Calculated properties

We ran DD-PBE0 on HSE06 geometries on the point defect Pt(Si) in 4H-silicon carbide (4H polytype, charge -1, spin 3/2, on the hexagonal site of Si, about C3v symmetry, nucleus: Pt with 4 C at 2.07 to 2.09 Å, part of the defect and with the most spin) (remark: transition-metal guests' couplings missed their lab check; much of the isotropic part may be the PAW potential's error; the orbital term is left out, and may be large) and found that its isotropic ¹⁹⁵Pt hyperfine coupling constant A_iso is -439 MHz.